DFT results

tetragonal GeSi6C (P-42m); r2SCAN; calculated band gap 0.00 eV
orthorhombic Fe3PtB2 (Fmm2); SevenNet-l3i5 (machine-learned potential); lowest optical phonon at the zone centre (negative if imaginary) -251.0 cm⁻¹